PBEsol gives TaSiC2 (space group P3m1, #156) (P3m1-type order, 38% pairs of dissimilar atoms) a density of 7.940 g/cm³, a mean distance to the nearest neighbour of 1.961 Å, a lattice constant a of 3.206 Å and a lattice constant c of 21.91 Å.
PBEsol gives ZrSnSr2O6 (space group Pmm2, #25) a density of 5.795 g/cm³, a mean distance to the nearest neighbour of 2.187 Å, a lattice constant a of 4.107 Å, a lattice constant b of 8.155 Å, a lattice constant c of 4.117 Å and a mean distance from the Sn site to its 6 nearest neighbours of 2.043 Å.